Simulation summary

Q: What does r2SCAN meta-GGA give for Cu$_2$MnO$_5$ [C2/m]?
A: The Néel temperature is 158 K, the MFA critical temperature T$_c$ is 279 K, the Weiss temperature is -184 K, the magnon bandwidth W is 237 meV, the speed of the fastest magnons is 38 km s⁻¹ and the minimum spin-wave velocity is 14 km s⁻¹.